compound; space group; case; theory; remark; result
Ru₄GePb; P6̄, #174; -; PBEsol; -; magnetization M 0.1 μ_B/atom
Ca3CdO4; Cmmm; -1% uniaxial strain along [100]; PBEsol; without LO-TO splitting; maximum zone-center phonon frequency (no LO-TO splitting) 471 cm^-1
CuPt-ordered Ga₀.₅In₀.₅Sb; R3m, #160; -; PBEsol; -; ΔE relative to the P4̄m2 configuration 6.074 meV atom⁻¹
NaLaHf₂O₆; Fm3̄m, #225; under 12 GPa; r2SCAN; -; "GH 111.0 GPa; isotropic Young's modulus in the Voigt–Reuss–Hill (VRH) scheme 287.1 GPa; c11 482.5 GPa; c12 104.9 GPa; c44 76.65 GPa"